Computed values

r2SCAN+rVV10 run on bare W(110), surface W atom (bonded to 10 W, and to O of the adsorbate; 0.1 Å above the adsorbate-free surface's top heavy atom; one of 4 alike) beside reacted BuPO3H2 (split into C4H10O2P (on W) and OH (on W)), coverage 0.67 per nm² (remark: other products may be lower) finished: shortest W–W bond length = 2.70 Å, upper end of the W–W bond-length range = 3.18 Å, r(W_surf–O_ads) = 2.33 Å